Computed values

gas-phase metathesis of TaF₅ with SiH₃N(CH₃)₂ to form Ta(N(CH₃)₂)F₄ and SiH₃F
functional: r2SCAN-D4//ωB97X-D3(BJ)
remark: not checked against measurements
heat of reaction ΔH at 298 K: -25.8 kJ mol⁻¹